trigonal Zr₃S₄Te₂ (P3m1), neutral zirconium vacancy (site 2 of 3), 36-atom host supercell | TM (remark: doubtful: the cell, or its vacuum, may be too small for this result) | density of electronic states g(E) within roughly 0.4 eV on either side of the Fermi level 0.246 states/eV per atom
rhombohedral Sc₂Fe₃Ir (R-3m), cobalt dopant on an iron site, on 1 of 12 sublattice sites | HSEsol | density of electronic states g(E) within roughly 0.4 eV on either side of the Fermi level 0.294 states/eV per atom | DOS spin polarization near E_F -13.33 % | net spin magnetisation per cell 27.23 μB | maximum local spin moment 2.983 μB
tetragonal Ba₃SrMg₄ (P4/mmm) | WC | density of electronic states g(E) within roughly 0.4 eV on either side of the Fermi level 0.880 states/eV per atom
MgCu2 (P63/mmc) | HISS | density of electronic states g(E) within roughly 0.4 eV on either side of the Fermi level 0.283 states/eV per atom
hexagonal AuCu₆Sn₅ (P-6m2), neutral interstitial tin, 36-atom host supercell | HSE | density of electronic states g(E) within roughly 0.4 eV on either side of the Fermi level 0.279 states/eV per atom
A15 V3Pd (Pm-3n), Ag substituting for Pd, 1 in 8 | GGA-PBEsol | density of electronic states g(E) within roughly 0.4 eV on either side of the Fermi level 1.335 states/eV per atom
tetragonal Nb₂PtPd₉ (P4/mmm), gold dopant on a palladium site (site 3 of 4), on 1 of 18 sublattice sites | GGA-PBEsol | density of electronic states g(E) within roughly 0.4 eV on either side of the Fermi level 0.598 states/eV per atom
tetragonal Ti₂MnIr₂NiAl₂ (P-4m2), iron dopant on a nickel site, on 1 of 4 sublattice sites | GGA-PBEsol | density of electronic states g(E) within roughly 0.4 eV on either side of the Fermi level 0.502 states/eV per atom
monoclinic Ge₄Si₁₁C (Cm), neutral silicon vacancy (site 4 of 11), 32-atom host supercell | r²SCAN | density of electronic states g(E) within roughly 0.4 eV on either side of the Fermi level 0.145 states/eV per atom
orthorhombic Mo₂Ru₃Co₃ (Amm2), neutral antisite molybdenum on the cobalt sublattice (site 2 of 2), 32-atom host supercell | HSE | density of electronic states g(E) within roughly 0.4 eV on either side of the Fermi level 0.527 states/eV per atom
orthorhombic Ta₂Ru₃Co₃ (Pmm2) | HSE | density of electronic states g(E) within roughly 0.4 eV on either side of the Fermi level 0.666 states/eV per atom
hexagonal TaNbCAs (P-6m2), bismuth dopant on an arsenic site (next to 6 Nb), on 1 of 8 sublattice sites | GGA-PBEsol | density of electronic states g(E) within roughly 0.4 eV on either side of the Fermi level 0.356 states/eV per atom
Hf3Ta2NbC6 (P-3m1), neutral Hf vacancy (site 1 of 2), 36-atom cell | HSE | density of electronic states g(E) within roughly 0.4 eV on either side of the Fermi level 0.191 states/eV per atom
hexagonal CoPt₅ (P-62m) | optPBE-vdW | density of electronic states g(E) within roughly 0.4 eV on either side of the Fermi level 1.478 states/eV per atom | DOS spin polarization near E_F -34.16 % | maximum local spin moment 2.081 μB
monoclinic Mn₅Co₂ (C2/c) | HSE | density of electronic states g(E) within roughly 0.4 eV on either side of the Fermi level 0.680 states/eV per atom
Ca6InO8 (Fm-3m), neutral B interstitial, 30-atom cell | BEEF-vdW (remark: doubtful: the average over energy may be far from the value at the Fermi level itself, and can even change the other way) | density of electronic states g(E) within roughly 0.4 eV on either side of the Fermi level 0.086 states/eV per atom